First-principles data

According to HSE06 hybrid DFT, Be on Al's site next to Mg on Al's site in wurtzite AlN in P63mc (charge -1, spin 1/2, about Cs symmetry, nucleus: Be with 4 N at 1.79 to 1.85 Å, part of the defect, 1.83 Å from the atom with the most spin) has a l = 1 component of the spin population in the atom's PAW sphere of -0.003 electrons.
According to HSE06 hybrid DFT, Ca on Al's site next to Ge on Al's site in α-Al2O3 in R-3c (charge +1, spin 1/2, about C1 symmetry, nucleus: O with 3 Al at 1.86 to 1.94 Å, 1 O at 2.12 Å and 1 Ca at 2.14 Å, 2.12 Å from the atom with the most spin) has a l = 1 component of the spin population in the atom's PAW sphere of 0.370 electrons.
At the HSE06 hybrid DFT level, a defect pair of a substitutional Ta impurity at the Hf site and a substitutional Mg impurity at the Hf site in monoclinic hafnia in P21/c (charge 0, spin 1/2, about C1 symmetry, nucleus: O with 3 Hf at 2.04 to 2.18 Å, 2.73 Å from the atom with the most spin) (remark: this charge is never the stable one) shows a l = 1 component of the spin population in the atom's PAW sphere of 0.039 electrons.
At the HSE06 hybrid DFT level, a defect pair of a Ga vacancy defect and a substitutional Sc impurity at the Ga site in gallium(III) nitride (GaN) (charge -1, spin 1, about Cs symmetry, nucleus: N with 2 Ga at 1.85 Å and 1 Sc at 1.97 Å, 3.4 Å from the atom with the most spin) shows a l = 1 component of the spin population in the atom's PAW sphere of 0.054 electrons.
According to HSE06 hybrid DFT, a defect pair of a substitutional Na impurity at the Mg site and a substitutional Li impurity at the Mg site in magnesia (MgO) (charge 0, spin 1, about C2v symmetry, nucleus: O with 6 Mg at 2.10 to 2.17 Å, 2.73 Å from the atom with the most spin, mean of 2 alike) (remark: HSE06, which gave the structure, may spread the hole too far) has a l = 1 component of the spin population in the atom's PAW sphere of 0.113 electrons.
According to HSE06 hybrid DFT, a defect pair of a substitutional N impurity at the O site and a substitutional Ag impurity at the Zn site in zinc(II) oxide (ZnO) (charge +3, spin 1/2, about Cs symmetry, nucleus: N with 1 O at 1.23 Å and 1 Ag at 2.04 Å, part of the defect and with the most spin) has a l = 1 component of the spin population in the atom's PAW sphere of 0.557 electrons.
According to HSE06 hybrid DFT, a defect pair of a substitutional N impurity at the O site and a substitutional F impurity at the O site in anatase titania in I41/amd (charge +1, spin 1/2, about Cs symmetry, nucleus: O with 3 Ti at 1.91 to 2.00 Å, 2.79 Å from the atom with the most spin, mean of 2 alike) (remark: this charge is never the stable one) has a l = 1 component of the spin population in the atom's PAW sphere of 0.026 electrons.
At the HSE06 hybrid DFT level, Ag on Ti's site in tetragonal SrTiO3 in I4/mcm (charge 0, spin 1/2, about C1 symmetry, nucleus: O with 1 Ag at 1.97 Å, 1 Ti at 2.02 Å and 3 Sr at 2.59 to 2.83 Å, 1.97 Å from the atom with the most spin) (remark: this charge is never the stable one; some of the distortion may be the host's own) shows a l = 1 component of the spin population in the atom's PAW sphere of 0.034 electrons.